Calculated properties

B₂MoO₆ in I4₁, No. 80 / GGA-PBE / magnetic moment: 0.0 μB per atom
F₇NiRh in C2/m, No. 12 / r2SCAN+U / magnetic moment: 0.0 μB per atom
AgF₄Tm in P2₁/m, No. 11 / r²SCAN (remark: 4f moments left out) / magnetic moment: 0.0 μB per atom
V(HF2)F2 in C2/m / r²SCAN / magnetic moment: 0.0 μB per atom
CsAu3Te2 in P-3m1 / r2SCAN+rVV10 / magnetic moment: 0.0 μB per atom
CaO₆Si₂V in C2/c, No. 15 / HSE / magnetic moment: 0.0 μB per atom
BaCu₂P₄ in I4/mmm, No. 139 / r²SCAN / magnetic moment: 0.0 μB per atom
Be₃S₄Tl₂ in C222, No. 21 / r2SCAN+rVV10 / magnetic moment: 0.0 μB per atom
AgAt₄Cs₂Fr in I4̄2m, No. 121 / r2SCAN+rVV10 / magnetic moment: 0.0 μB per atom
FeGe₂Mn₅ in P4̄m2, No. 115 / r2SCAN+rVV10 / magnetic moment: 0.4 μB per atom
NaYSn2Se4 in C2/m / HSEsol / magnetic moment: 0.0 μB per atom
Ba₂F₆Zn in I4/mmm, No. 139 / r²SCAN / magnetic moment: 0.0 μB per atom
Br₂Cs₂I₄Pd in I4/mmm, No. 139 / r2SCAN+rVV10 / magnetic moment: 0.0 μB per atom
CuKMn₃Se₄ in Cmme, No. 67 / GGA-PBE / magnetic moment: 0.0 μB per atom
F₆HgTl₂ in Cmmm, No. 65 / r²SCAN / magnetic moment: 0.0 μB per atom
CuLiMgS₂ in P3m1, No. 156 / GGA-PBEsol / magnetic moment: 0.0 μB per atom